DFT results

The (B_Si + Cr_i) complex in Si (silicon) (charge 0, spin 5/2, about C3v symmetry, nucleus: Si with 1 B at 2.07 Å and 3 Si at 2.39 Å, 4.31 Å from the atom with the most spin) was studied in PBEsol on HSE06 geometries (remark: the isotropic part lacks core polarization), where its ²⁹Si isotropic hf coupling (Axx + Ayy + Azz)/3 equals -6.06 MHz and its axial spin-dipolar term b of the ²⁹Si A-tensor (A∥ = a_iso + 2b) equals -0.31 MHz.

Within hybrid DFT (HSE06), the (As_Si + O_i) complex in α-quartz silicon dioxide (#154) (charge 0, spin 1/2, about C1 symmetry, nucleus: Si with 4 O at 1.60 to 1.61 Å, 3.57 Å from the atom with the most spin) (remark: the isotropic part lacks core polarization) is found to have a ²⁹Si isotropic hf coupling (Axx + Ayy + Azz)/3 of 2.16 MHz and an axial spin-dipolar term b of the ²⁹Si A-tensor (A∥ = a_iso + 2b) of -0.28 MHz.

Within DD-PBE0 on HSE06 geometries, a vacancy of Si next to interstitial F in 4H-SiC (P63mc) (4H polytype, charge 0, spin 3/2, on the hexagonal site of Si, about Cs symmetry, nucleus: Si with 4 C at 1.83 to 1.90 Å, 1.83 Å from the atom with the most spin, mean of 4 alike) (remark: a state with opposed spins is lower; not HSE06's ground state; the isotropic part lacks core polarization) is found to have a ²⁹Si isotropic hf coupling (Axx + Ayy + Azz)/3 of 10.8 MHz and an axial spin-dipolar term b of the ²⁹Si A-tensor (A∥ = a_iso + 2b) of 0.13 MHz.

The Zr_Si defect in beta-silicon nitride (charge -1, spin 1/2, about Cs symmetry, nucleus: Si with 4 N at 1.67 to 1.74 Å, 3.25 Å from the atom with the most spin) was studied in hybrid DFT (HSE06) (remark: the isotropic part lacks core polarization), where its ²⁹Si isotropic hf coupling (Axx + Ayy + Azz)/3 equals -20.8 MHz and its axial spin-dipolar term b of the ²⁹Si A-tensor (A∥ = a_iso + 2b) equals -1.37 MHz.